{"formula": "cubic Ca4B6O13", "sg": "I-43m, no. 217", "case": "ion: Cu, by: interstitial, directions: 1", "xc": "r2SCAN (on a learned potential's structures, which DFT didn't relax again where its forces were small, with any size correction from that potential's own relaxations)", "activation energy for interstitial copper hopping [eV]": 2.12}